DFT results

At the r²SCAN+rVV10 level, Cd2ZnSe3 (Cc) shows an area fraction of the dominant facet family in the Wulff shape of 33 % and a sphericity of the Wulff shape of 0.90.

According to r²SCAN+rVV10, FeGe3S8F48 (C2/m) has a B_0 of 18 GPa.